Simulation summary

[DFT (r2SCAN)] an interstitial O2 molecule in amorphous InGaZnO4 of low density (5.53 g/cm³), charge -1, as a superoxide ion, with O bonded to In at 2.41 Å, and O bonded to Zn at 2.03 Å, Zn at 2.20 Å (remark: a learned potential made the glass): O-O bond length = 1.326 Å, highest harmonic wavenumber of the defect's atoms, with the host held = 1176 cm-1, mean Bader charge of that O = -0.39 e